Calculated properties

the post-reaction complex of the gas-phase protolysis Ir(OH)₂F₄ + H₂O → Ir(OH)₃F₃ + HF (quartet state) was studied in ωB97M-V//ωB97X-D3(BJ) (remark: not checked against measurements; strong spin-orbit coupling is left out), where its enthalpy at 298 K relative to the separated reactants equals -60.6 kJ/mol.
the aqueous oxidation of the Ga-P bond of Ga(OH)2(H2O)-PH2 (a cluster model of GaP) by H2O2 with H3O⁺ (3 further explicit waters, etchant at 1 mol/L, its parts already together, multistep oxidation) was studied in LC-ωPBE-D3(BJ)/SMD//B3LYP-D4 (remark: this method missed its lab check; includes the metal's uptake of water; the metal may hold too few waters), where its Gibbs energy of the first transition state relative to the separated reactants (3 H transfers, 25 °C) equals 13.3 kJ/mol, its Gibbs energy of the first intermediate relative to the separated reactants (with the bond whole and no new group other than water on the metal, 25 °C) equals -27.5 kJ/mol, its Gibbs energy of the second transition state relative to the separated reactants (Ga-O forms and 2 H transfers, 25 °C) equals 12.0 kJ/mol, its Gibbs energy of the second intermediate relative to the separated reactants (with the bond whole and a new group other than water on the metal, 25 °C) equals -22.3 kJ/mol and its Gibbs energy of the third transition state relative to the separated reactants (P-O forms, Ga-P breaks, O-O breaks and H transfer, 25 °C) equals 83.7 kJ/mol.
Within PBEsol on HSE06 geometries, an O vacancy with 2 N in place of 2 O beside it (charge +4; 0.9 Å into the amorphous Al2O3 from the interface; nearest its centre are N at 0.9 Å, N at 1.1 Å and In at 2.3 Å) in a stack of amorphous Al2O3 on bixbyite In2O3(001) (remark: atoms' shifts narrowly missed their lab check; one small model of the interface; includes a wider rearrangement of the stack; atoms move off their sites) is found to have an initial-state O 1s binding-energy shift caused by the defect (one atom 3.5 Å from the defect's centre) of 0.68 eV, an initial-state Al 2p binding-energy shift caused by the defect (one atom 3.5 Å from the defect's centre) of 0.48 eV, an initial-state O 1s binding-energy shift caused by the defect (one atom 3.7 Å from the defect's centre) of 1.18 eV, an initial-state Al 2p binding-energy shift caused by the defect (one atom 3.8 Å from the defect's centre) of 1.22 eV, an initial-state O 1s binding-energy shift caused by the defect (one atom 3.8 Å from the defect's centre) of 0.60 eV and an initial-state O 1s binding-energy shift caused by the defect (one atom 3.9 Å from the defect's centre) of 1.89 eV.
An O atom (bonded to 3 Ga; 2.76 Å from the defect) at an O vacancy holding one H (charge -1; as H on metal; the missing O was bonded to 2 Ga and 1 Zn; nearest metals Ga at 1.4 Å, Zn at 1.8 Å, Ga at 2.2 Å, Ga at 3.1 Å and Ga at 3.2 Å) in amorphous gallium-zinc oxide (2:1 Ga:Zn) was studied in r2SCAN (remark: not checked against measurements; a learned potential made the glass; metals trap two of the electrons; without the cell's charged background, about 0.2 eV higher per unit of positive charge; with the core hole its sign may differ), where its initial-state O 1s binding-energy shift (relative to its element's mean in the defect-free film) equals 0.54 eV and its initial-state O 1s binding-energy shift (relative to the same atom without the defect) equals 0.03 eV.
Within rev-vdW-DF2, the band of the rock of NH2 bonded to N and Rh (mixed with the twist of NH2 bonded to N and Rh; bend of NH bonded to N and two Rh; one mode per cell) at the reacting site after the step N2H4 → NHNH2* + H* (N2H4 dissociates at a bond to H) on bare Rh(111) (1.0 nm² cell) (remark: not checked against measurements; the product may have lower forms) is found to have an infrared intensity (per cell, field normal to the surface) of 0.0 km/mol.
Within ωB97M(2) with measured sublimation enthalpies and rev-vdW-DF2's formation energy of the solid, CoH(PF₃)₄(g) + 2 SiH₃N(CH₃)₂(g) -> CoSi₂(s) + 2 HN(CH₃)₂(g) + 4 PF₃(g) + 5/2 H₂(g) (remark: the same calculation in ωB97M-V missed its lab check) is found to have a reaction enthalpy at 298 K of 2.97 eV.
an additional gallium atom in the amorphous Ni₅₀Ta₅₀ matrix (largest interstitial voids as initial sites, relaxed, arithmetic mean over sites) was studied in PBEsol on r2SCAN geometries (remark: not checked against measurements; a learned potential made the glass), where its solution energy (against bulk Ga) equals -0.05 eV.
Within harmonic transition-state theory on optB88-vdW//rev-vdW-DF2, the surface reaction HCHO_ads → HCO_ads + H_ads on Ru(0001) with 5.9 × 10¹⁴ cm⁻² of preadsorbed CH₃ (simulation cell of 1.02 nm² in the surface plane) (remark: the same calculation in rev-vdW-DF2 missed its lab check on clean surfaces' barriers; an adsorbed state may be short-lived) is found to have a log10 of the backward rate constant in s⁻¹ (300 °C, per site at unit coverages) of 6.4.
the S-doped Σ5 (001) twist grain boundary of fcc Ir (substitutional solute on the Ir site, 1.35 atoms nm⁻²) was studied in r2SCAN + Landauer transport (remark: this method missed its lab check on pure metals' clean boundaries; may not be converged), where its specific resistance added to the clean boundary's equals 0.079 fΩ m², its specific resistance equals 0.683 fΩ m², its mean electron reflection probability equals 58.1 % and its Landauer conductance per area equals 0.8500 ×10¹⁵ S/m².
The reaction N-H* + SiMe2Cl2 → N-SiMe2Cl* + HCl (first ligand exchange) on NH₂/NH-terminated β-Si₃N₄(0001) (6.0 and 6.0 nm⁻², respectively) (periodic cell with a 1.50 nm² cross section) was studied in transition-state theory on rev-vdW-DF2//r2SCAN+rVV10 (remark: r2SCAN+rVV10 missed its lab check on barriers), where its log10 of the rate constant of crossing the barrier in s⁻¹ (from the adsorbed state, 300 °C) equals 5.3 and its log10 of the rate constant of crossing the barrier in s⁻¹ (from the adsorbed state, 400 °C) equals 6.2.
C on O's site next to Ga on Al's site in alpha-Al2O3 [R-3c] (charge +1, spin 1/2, about C1 symmetry, nucleus: Al with 5 O at 1.87 to 2.01 Å and 1 C at 1.94 Å, 1.94 Å from the atom with the most spin) was studied in HSE06 (remark: this charge is never the stable one; the isotropic part lacks core polarization), where its principal ²⁷Al hyperfine value (smallest in size) equals -30.5 MHz, its principal ²⁷Al hyperfine value (middle in size) equals -32.5 MHz and its principal ²⁷Al hyperfine value (largest in size) equals -33.5 MHz.
the reaction H2* → 2 H* on Al-terminated RuAl(100) precovered with 7.4 CH3 per nm² (simulation cell of 1.07 nm² in the surface plane) was studied in harmonic transition-state theory on r2SCAN+rVV10//rev-vdW-DF2 (remark: the same calculation in rev-vdW-DF2 missed its lab check on clean surfaces' barriers), where its log10 of the backward rate constant in s⁻¹ (300 °C, per site at unit coverages) equals -3.8 and its log10 of the reaction probability per collision from the gas (300 °C, if the layer doesn't block it) equals -9.9.